| compound | symmetry | method | reflectivity at 450 nm [%] | reflectivity at 550 nm [%] | reflectivity at 633 nm [%] | reflectivity at 650 nm [%] |
|---|---|---|---|---|---|---|
| Sc4Pt2Sn | P63/mmc | r²SCAN | 36 | 45 | 45 | 46 |
| AuSr2Si | P21/m | r²SCAN | 34 | 41 | 52 | 54 |
| Ni4La5 | C2/m | r²SCAN | 55 | 59 | 62 | 62 |
| Ir2RhMn | P4/mmm | r²SCAN | 70 | 68 | 71 | 72 |